Computed values

We ran DFT-PBEsol on Ti5S8 (space group C2/m, #12) (+1.2% biaxial strain in the (001) plane) and found that its DOS near EF (about ±0.4 eV) is 0.548 states/eV per atom, its strain energy per atom is 1.796 meV atom⁻¹ and its direction-averaged in-plane stress σip (positive for tension) is 1.850 GPa.
When SiC (space group C2) is calculated with GFN1-xTB (tight binding), the DOS near EF (about ±0.4 eV) is 0.210 states/eV per atom.
When AlP2N3 (space group P-6m2, #187) is calculated with PBE+D3, the DOS near EF (about ±0.4 eV) is 0.293 states/eV per atom.
We ran DFT-PBE on Hf2TaSiO8 (space group P-4m2, #115) (at 1.5 GPa) and found that its DOS near EF (about ±0.4 eV) is 0.212 states/eV per atom.